Relaxed structures from a DFT study of the reaction Rh(Me-amd)(CO)2* → Rh(CH3NC(CH3)NCH2)(CO)2* + H* on Rh(111) precovered with 11.4 Al per nm²

They can include metastable forms and reference structures, such as a clean host or a free molecule. Learned potentials proposed many of the starting structures, and made any amorphous part.

A slab (Al18Rh100), relaxed in rev-vdW-DF2 with the first 50 atoms held:
118
Lattice="13.4753 0 0 -6.7377 11.67 0 0 0 25" pbc="T T F"
Rh 0 1.556 6
Rh 2.695 1.556 6
Rh 5.39 1.556 6
Rh 8.085 1.556 6
Rh 10.78 1.556 6
Rh -1.347 3.89 6
Rh 1.348 3.89 6
Rh 4.043 3.89 6
Rh 6.738 3.89 6
Rh 9.433 3.89 6
Rh -2.695 6.224 6
Rh 0 6.224 6
Rh 2.695 6.224 6
Rh 5.39 6.224 6
Rh 8.085 6.224 6
Rh -4.043 8.558 6
Rh -1.347 8.558 6
Rh 1.348 8.558 6
Rh 4.043 8.558 6
Rh 6.738 8.558 6
Rh -5.39 10.892 6
Rh -2.695 10.892 6
Rh 0 10.892 6
Rh 2.695 10.892 6
Rh 5.39 10.892 6
Rh 1.348 0.778 8.2
Rh 4.043 0.778 8.2
Rh 6.738 0.778 8.2
Rh 9.433 0.778 8.2
Rh 12.128 0.778 8.2
Rh 0 3.112 8.2
Rh 2.695 3.112 8.2
Rh 5.39 3.112 8.2
Rh 8.085 3.112 8.2
Rh 10.78 3.112 8.2
Rh -1.347 5.446 8.2
Rh 1.348 5.446 8.2
Rh 4.043 5.446 8.2
Rh 6.738 5.446 8.2
Rh 9.433 5.446 8.2
Rh -2.695 7.78 8.2
Rh 0 7.78 8.2
Rh 2.695 7.78 8.2
Rh 5.39 7.78 8.2
Rh 8.085 7.78 8.2
Rh -4.043 10.114 8.2
Rh -1.347 10.114 8.2
Rh 1.348 10.114 8.2
Rh 4.043 10.114 8.2
Rh 6.738 10.114 8.2
Rh 2.699 0 10.346
Rh 4.048 2.332 10.348
Rh -5.385 9.333 10.347
Rh 2.688 9.331 10.345
Rh -1.346 2.337 10.382
Rh 1.348 2.335 10.366
Rh 6.733 2.338 10.367
Rh 9.432 2.333 10.359
Rh 0.008 4.665 10.365
Rh 2.7 4.673 10.375
Rh 5.396 4.666 10.364
Rh 8.079 4.67 10.365
Rh 10.777 4.668 10.353
Rh -4.039 7.001 10.377
Rh -1.355 7.007 10.353
Rh 1.347 7.006 10.357
Rh 4.052 6.997 10.373
Rh 6.742 6.999 10.359
Rh -2.693 9.335 10.379
Rh 0.003 9.337 10.38
Rh 5.393 9.331 10.357
Rh -1.348 11.667 10.374
Rh 1.347 11.667 10.351
Rh 4.051 11.666 10.368
Rh 6.731 11.666 10.371
Rh 2.679 1.564 12.565
Rh 8.085 1.55 12.558
Rh -1.36 3.897 12.608
Rh 1.335 3.905 12.64
Rh 4.043 3.909 12.571
Rh 6.726 3.901 12.64
Rh 9.432 3.894 12.568
Rh -2.699 6.21 12.601
Rh 0.012 6.223 12.561
Rh 2.694 6.224 12.618
Rh 5.392 6.234 12.648
Rh 8.065 6.224 12.622
Rh 1.376 8.55 12.63
Rh 4.046 8.56 12.573
Rh 6.717 8.55 12.569
Rh -5.399 10.908 12.565
Rh -2.716 10.907 12.6
Rh 0.005 10.907 12.608
Rh 2.7 10.894 12.572
Rh 5.387 10.882 12.598
Rh 0.003 1.555 12.675
Rh 5.371 1.579 12.675
Rh 10.759 1.554 12.678
Rh -4.08 8.572 12.657
Rh -1.343 8.553 12.65
Al 5.352 0.005 14.6
Al 9.207 0.634 14.582
Al 12.106 0.597 14.613
Al 1.575 0.66 14.596
Al 6.862 2.299 14.598
Al 3.777 2.498 14.573
Al -0.005 3.184 14.618
Al 10.695 3.291 14.583
Al 8.099 4.663 14.583
Al 4.094 5.365 14.589
Al 1.308 5.628 14.594
Al -1.288 6.806 14.566
Al 9.412 6.968 14.603
Al 5.383 7.915 14.576
Al -2.77 9.395 14.612
Al 0.121 9.356 14.59
Al 2.883 9.394 14.56
Al 7.747 9.524 14.58
